At the DD-PBE0 on HSE06 geometries level, a complex of a Mo-for-In substitution and a Ga-for-In substitution (MoIn–GaIn) in bixbyite In$_2$O$_3$ (Ia-3) (charge +1, spin 1, on the In site with 6 O at a mean 2.18 Å and the In site with 6 O at a mean 2.19 Å, about C1 symmetry, nucleus: Mo with 6 O at 2.00 to 2.17 Å, part of the defect and with the most spin) (remark: not checked against measurements) shows a quadrupole coupling eQVzz/h of ⁹⁵Mo of 7.51 MHz.